First-principles data

| Compound | Space group | Functional | Result |
|---|---|---|---|
| Pd4Au3 | Immm, #71 | r2SCAN | square root of the Fermi-surface average of v_F² 4.18 10⁵ m/s; intraband plasma frequency for a-axis polarisation 5.81 eV; unscreened plasma frequency along b 5.53 eV; plasma frequency for light polarized along c 4.71 eV |
| Y3Au4Ga7 | C2/m, #12 | r2SCAN | ω_max(Γ) without LO-TO splitting 219 cm-1; min. optical phonon freq. 48 cm-1; frequency ω for in-phase motion of yttrium and its periodic copies 128.4 cm-1 |